Computed values

[transition-state theory on RPBE-D3(0) on r2SCAN+rVV10 geometries] one N atom on free-standing graphene with a six-atom hole (one ring) whose 6 rim atoms are replaced by O (remark: not checked against measurements; bonds of the sheet break open; only between two bound sites, not for getting free; leaving the opening costs more; rough, by a factor of ten or more; no tunnelling): log10 of the rate of crossing the barrier through the sheet in s⁻¹ (from where it lands, 25 °C) = 6.6, log10 of the rate of crossing the barrier through the sheet in s⁻¹ (from where it lands, 400 °C) = 10.2
[transition-state theory on r2SCAN+rVV10] one O atom on free-standing graphene with a single C vacancy whose 3 rim atoms are replaced by N (remark: not checked against measurements; bonds of the sheet break open; rough, by a factor of ten or more; no tunnelling): log10 of the rate of crossing the barrier through the sheet in s⁻¹ (from where it lands, 25 °C) = -29.8, log10 of the prefactor for crossing the barrier through the sheet in s⁻¹ (from where it lands, 25 °C) = 12.3, log10 of the rate of crossing the barrier through the sheet in s⁻¹ (from where it lands, 400 °C) = -6.2, log10 of the prefactor for crossing the barrier through the sheet in s⁻¹ (from where it lands, 400 °C) = 12.5
[transition-state theory on RPBE-D3(0) on r2SCAN+rVV10 geometries] lone Si atom on a substrate-free monolayer of hexagonal BN with one vacant B site (remark: not checked against measurements; only between two bound sites, not for getting free; leaving the opening costs more; rough, by a factor of ten or more; no tunnelling): log10 of the rate of crossing the barrier through the sheet in s⁻¹ (from where it lands, 25 °C) = -26.7, log10 of the rate of crossing the barrier through the sheet in s⁻¹ (from where it lands, 400 °C) = -4.6
[transition-state theory on r2SCAN+rVV10] one Se atom on free-standing monolayer 1H-MoS2 with O in place of one S of the upper face (remark: not checked against measurements; bonds of the sheet break open; new bonds form within the sheet; the atom probably desorbs more easily than it passes; rough, by a factor of ten or more; no tunnelling): log10 of the rate of crossing the barrier through the sheet in s⁻¹ (from where it lands from above, 25 °C) = -111.3, log10 of the prefactor for crossing the barrier through the sheet in s⁻¹ (from where it lands from above, 25 °C) = 11.8, log10 of the rate of crossing the barrier through the sheet in s⁻¹ (from where it lands from above, 400 °C) = -42.7, log10 of the prefactor for crossing the barrier through the sheet in s⁻¹ (from where it lands from above, 400 °C) = 11.8
[transition-state theory on r2SCAN+rVV10] isolated C atom on unsupported monolayer MoS2 (1H phase) with one upper-surface S vacancy (remark: not checked against measurements; bonds of the sheet break open; new bonds form within the sheet; a lower site may be missing; only between two bound sites, not for getting free; rough, by a factor of ten or more; no tunnelling): log10 of the rate of crossing the barrier through the sheet in s⁻¹ (from where it lands from above, 25 °C) = -61.5, log10 of the prefactor for crossing the barrier through the sheet in s⁻¹ (from where it lands from above, 25 °C) = 13.2, log10 of the rate of crossing the barrier through the sheet in s⁻¹ (from where it lands from above, 400 °C) = -20.0, log10 of the prefactor for crossing the barrier through the sheet in s⁻¹ (from where it lands from above, 400 °C) = 13.1
[transition-state theory on HSE06-D3(BJ) on r2SCAN+rVV10 geometries] one F atom on free-standing graphene with a six-atom hole (one ring) whose 6 rim atoms are replaced by N (remark: not checked against measurements; rough, by a factor of ten or more; no tunnelling): log10 of the rate of crossing the barrier through the sheet in s⁻¹ (from where it lands, 25 °C) = -1.7, log10 of the rate of crossing the barrier through the sheet in s⁻¹ (from where it lands, 400 °C) = 7.0